Calculated properties

With HSE06 hybrid DFT, we obtain for the Ge-Ge + F complex at a regular bond near the nitrided GeO2/Ge(001) interface (d_int = 1.1 Å (in Ge, from interface #2)) (remark: one site in one model; not checked against measurements) a binding energy ΔEb at EF − EV(Ge) = 0 (reference: F interstitial 7.0 Å into the Ge, positive for a bound state) of 0.85 eV and a F binding energy referenced to an interstitial site 7.0 Å inside the Ge (Fermi level at the center of the Ge bandgap, positive if favorable) of 0.52 eV.